## amorphous SiO2 with 4.1 OH per nm², N atom (in C10H31N5Ta; bonded to H, 2 C and Ta) of reacted Ta(NMe2)5 (turned into C10H31N5Ta (with H from the slab, on O)), coverage 0.69 per nm²
PBEsol ΔSCF on r2SCAN+rVV10 geometries results
remark: its lab check passed, but had no case like this; one small patch, and a learned potential made the glass; the surface is metastable, as it has a lower form; other products may be lower
core-level N 1s binding energy (from the vacuum level of the adsorbate-free surface, calibrated to one measured line): 404.94 eV

## amorphous Si3N4 bearing 4.3 NH2 groups and 4.3 NH groups per square nanometer, surface N atom (bonded to 3 Si, and to C of the adsorbate; 1.4 Å below the adsorbate-free surface's top heavy atom) beside intact adsorbed MeCHO, adsorbate coverage of 0.86 per nm²
r2SCAN ΔSCF on r2SCAN+rVV10 geometries results
remark: its lab check passed, but had no case like this; one small patch, and a learned potential made the glass; the surface is metastable, as it has a lower form; at best metastable, as a reacted form is lower
core-level N 1s binding energy (from the vacuum level of the adsorbate-free surface, calibrated to one measured line): 402.62 eV
core-level N 1s binding-energy shift (relative to the substrate's own line): 1.60 eV
initial-state part of the N 1s shift (relative to the substrate's own line): 1.75 eV
final-state (screening) part of the N 1s shift (relative to the substrate's own line): -0.15 eV